DFT results

At the optB88-vdW//rev-vdW-DF2 level, the reaction Ru(C2H5)Cp(CO)2* → RuCp(CO)2* + C2H5* on Ru(10-15) precovered with 8.9 NH per nm² (cell cross-section 1.69 nm^2) (remark: the same calculation in rev-vdW-DF2 missed its lab check on clean surfaces' barriers) shows an energy barrier for the surface reaction from the adsorbed initial state of 1.66 eV and an energy of the activated complex relative to the reactant in the gas phase of 0.11 eV.

At the rev-vdW-DF2 level, the reaction (CH3)2NNH2* → N(CH3)2* + NH2* on Rh(111) precovered with 1.9 (MeCp) per nm² (cell cross-section 1.57 nm^2) (remark: this method missed its lab check on clean surfaces' barriers) shows an energy barrier for the surface reaction from the adsorbed initial state of 0.34 eV.

At the optB88-vdW//rev-vdW-DF2 level, cyclo[CH2CH2CH2CH2CH]* → cyclo[CH2CH2CH2CHCH]* + H* on Ir(100) (remark: the same calculation in rev-vdW-DF2 missed its lab check) shows an energy barrier for the surface reaction from the adsorbed initial state of 0.27 eV.

According to rev-vdW-DF2, the reaction Mo(CH2CHCH2)Cp(CO)2* → MoCp(CO)2* + CH2CHCH2* on Mo(110) precovered with 9.1 CO per nm² (cell cross-section 1.75 nm^2) (remark: this method missed its lab check on clean surfaces' barriers; the barrier may be far too high, as the path may not begin at the reactant's lowest pose) has an energy barrier for the surface reaction from the adsorbed initial state of 1.13 eV.

According to r²SCAN+rVV10//rev-vdW-DF2, the reaction (EtCp)* → cyclo[C(CH2CH2)CHCHCHCH]* + H* on Al/Ru-terminated RuAl(110) (remark: the same calculation in rev-vdW-DF2 missed its lab check; the slab's lower magnetic state isn't used) has an energy barrier for the surface reaction from the adsorbed initial state of 0.47 eV.

According to RPBE//rev-vdW-DF2, the reaction Al(CH3)I* → Al(CH3)* + I* on Al/Cu-terminated θ-CuAl2(101) has an energy barrier for the surface reaction from the adsorbed initial state of 0.25 eV.

According to RPBE//rev-vdW-DF2, the reaction Cu(CF2C(O)CHC(CF3)O)(cod)* → Cu(cod)* + CF2C(O)CHC(CF3)O* on Al/Cu-terminated η2-CuAl(001) (axes b < c < a) (cod: 1,5-cyclooctadiene) (remark: the top lies below the separated reactants or products) has an energy barrier for the surface reaction from the adsorbed initial state of -0.12 eV.